crystal  symmetry  system  theory  vertical distance of fluorine above the slab's uppermost atom [Å]  minimum distance between adsorbed F and its nearest Mo neighbor [Å]
Mo  Im-3m  free-standing 1.18 nm thick (111) film, 13 atomic layers, with 5.8 F atoms/nm² adsorbed in an ordered layer on the top face  r²SCAN  1.29  2.08